DFT results

PBEsol on HSE06 geometries run on anatase titania, substitutional Mg impurity at the Ti site, charge -1, spin 1/2, about C2v symmetry, nucleus: O with 3 Ti at 1.93 to 1.99 Å, 2.71 Å from the atom with the most spin, mean of 4 alike (remark: this charge is never the stable one) finished: ¹⁷O isotropic hyperfine coupling constant = -7.40 MHz, uniaxial hyperfine constant b of the oxygen-17 nucleus (A∥ = a + 2b) = -10.1 MHz, ¹⁷O CQ = -1.09 MHz, spin-up minus spin-down electron count in the atom's Voronoi cell = 0.064 electrons
hybrid DFT (HSE06) run on wurtzite ZnO [P63mc], Mg on Zn's site next to a vacancy of Zn, charge 0, spin 1, about C1 symmetry, nucleus: O with 3 Zn at 2.00 to 2.01 Å, 3.66 Å from the atom with the most spin finished: ¹⁷O isotropic hyperfine coupling constant = -27.3 MHz, uniaxial hyperfine constant b of the oxygen-17 nucleus (A∥ = a + 2b) = -62.2 MHz, ¹⁷O CQ = -13.1 MHz, quadrupolar asymmetry parameter ηQ = 0.00, spin-up minus spin-down electron count in the atom's Voronoi cell = 0.848 electrons, PAW-sphere s spin population of the atom = 0.013 electrons
PBEsol on HSE06 geometries run on IGZO [P2/m], substitutional Ag impurity at the Ga site, Ga and Zn ordered in rows, charge +1, spin 1/2, about Cs symmetry, nucleus: O with 1 Ag at 1.97 Å and 3 In at 2.23 to 2.37 Å, 3.09 Å from the atom with the most spin finished: ¹⁷O isotropic hyperfine coupling constant = -2.10 MHz, uniaxial hyperfine constant b of the oxygen-17 nucleus (A∥ = a + 2b) = -3.90 MHz, ¹⁷O CQ = -7.14 MHz, spin-up minus spin-down electron count in the atom's Voronoi cell = 0.015 electrons
r2SCAN on HSE06 geometries run on α-quartz SiO2 [P3221], vacancy of Si next to interstitial Li, charge -2, spin 1/2, about C1 symmetry, nucleus: O with 1 Si at 1.60 Å and 1 Li at 1.89 Å, with the most spin (remark: HSE06, which gave the structure, may spread the hole too far; in a test radical the isotropic part was over 25% off the all-electron value) finished: ¹⁷O isotropic hyperfine coupling constant = -83.8 MHz, uniaxial hyperfine constant b of the oxygen-17 nucleus (A∥ = a + 2b) = -93.5 MHz
r2SCAN on HSE06 geometries run on alpha-aluminum oxide [R-3c], native Al interstitial, charge -2, spin 1/2, about C3 symmetry, nucleus: O with 4 Al at 1.83 to 2.00 Å, 2.75 Å from the atom with the most spin, mean of 3 alike (remark: the state is in doubt; in a test radical the isotropic part was over 25% off the all-electron value) finished: ¹⁷O isotropic hyperfine coupling constant = -2.39 MHz, uniaxial hyperfine constant b of the oxygen-17 nucleus (A∥ = a + 2b) = -0.62 MHz
hybrid DFT (HSE06) run on monoclinic hafnia, substitutional Co impurity at the Hf site, charge +2, spin 3/2, about C1 symmetry, nucleus: O with 1 Co at 1.90 Å and 3 Hf at 2.17 to 2.29 Å, 1.9 Å from the atom with the most spin (remark: a lower, rearranged state exists; the ground state is unsure) finished: ¹⁷O isotropic hyperfine coupling constant = 2.94 MHz, uniaxial hyperfine constant b of the oxygen-17 nucleus (A∥ = a + 2b) = 3.56 MHz, ¹⁷O CQ = -6.33 MHz, quadrupolar asymmetry parameter ηQ = 0.13, spin-up minus spin-down electron count in the atom's Voronoi cell = -0.073 electrons, PAW-sphere s spin population of the atom = -0.002 electrons
DD-PBE0 on HSE06 geometries run on monoclinic ZrO2 [P21/c], vacancy of O next to interstitial H, charge -2, spin 1/2, on the O site with 4 Zr at a mean 2.21 Å, about C1 symmetry, nucleus: O with 4 Zr at 2.10 to 2.31 Å and 1 H at 2.27 Å, 4.05 Å from the atom with the most spin finished: ¹⁷O isotropic hyperfine coupling constant = -2.60 MHz, uniaxial hyperfine constant b of the oxygen-17 nucleus (A∥ = a + 2b) = -2.34 MHz, spin-up minus spin-down electron count in the atom's Voronoi cell = 0.032 electrons
hybrid DFT (HSE06) run on tetragonal STO, Ti monovacancy, charge -3, spin 1/2, about C1 symmetry, nucleus: O with 1 Ti at 1.94 Å and 4 Sr at 2.44 to 3.05 Å, with the most spin (remark: this charge is never the stable one; some of the distortion may be the host's own) finished: ¹⁷O isotropic hyperfine coupling constant = -34.7 MHz, uniaxial hyperfine constant b of the oxygen-17 nucleus (A∥ = a + 2b) = -109 MHz, ¹⁷O CQ = -12.8 MHz, quadrupolar asymmetry parameter ηQ = 0.06, spin-up minus spin-down electron count in the atom's Voronoi cell = 0.722 electrons, PAW-sphere s spin population of the atom = 0.010 electrons
hybrid DFT (HSE06) run on 3C-SiC [F-43m], O on C's site next to a vacancy of C, 3C polytype, charge +1, spin 1/2, about Cs symmetry, nucleus: O with 3 Si at 1.84 to 1.85 Å, part of the defect, 3.72 Å from the atom with the most spin finished: ¹⁷O isotropic hyperfine coupling constant = 4.52 MHz, uniaxial hyperfine constant b of the oxygen-17 nucleus (A∥ = a + 2b) = 0.25 MHz, ¹⁷O CQ = 6.54 MHz, quadrupolar asymmetry parameter ηQ = 0.01, spin-up minus spin-down electron count in the atom's Voronoi cell = -0.005 electrons, PAW-sphere p spin population of the atom = -0.002 electrons
DD-PBE0 on HSE06 geometries run on bixbyite indium(III) oxide, pair made of H in an interstitial position and a native O interstitial, charge 0, spin 1/2, about C1 symmetry, nucleus: O with 2 In at 2.13 to 2.18 Å and 1 O at 2.42 Å, part of the defect and with the most spin (remark: this charge is never the stable one) finished: ¹⁷O isotropic hyperfine coupling constant = -37.4 MHz, uniaxial hyperfine constant b of the oxygen-17 nucleus (A∥ = a + 2b) = -118 MHz, ¹⁷O CQ = -13.8 MHz, spin-up minus spin-down electron count in the atom's Voronoi cell = 0.781 electrons
DD-PBE0 on HSE06 geometries run on HZO [Pc], substitutional Fe impurity at the Hf site, polar orthorhombic phase, Hf and Zr in alternate (001) planes, charge -1, spin 5/2, about C1 symmetry, nucleus: O with 1 Hf at 2.02 Å, 1 Fe at 2.07 Å and 1 Zr at 2.12 Å, 2.07 Å from the atom with the most spin finished: ¹⁷O isotropic hyperfine coupling constant = -11.1 MHz, uniaxial hyperfine constant b of the oxygen-17 nucleus (A∥ = a + 2b) = -2.78 MHz, ¹⁷O CQ = 1.93 MHz, spin-up minus spin-down electron count in the atom's Voronoi cell = 0.104 electrons
r2SCAN on HSE06 geometries run on magnesia, native O interstitial, charge +1, spin 1/2, about C2h symmetry, nucleus: O with 6 Mg at 2.10 to 2.13 Å, 2.58 Å from the atom with the most spin, mean of 4 alike (remark: in a test radical the isotropic part was over 25% off the all-electron value) finished: ¹⁷O isotropic hyperfine coupling constant = -6.94 MHz, uniaxial hyperfine constant b of the oxygen-17 nucleus (A∥ = a + 2b) = -7.44 MHz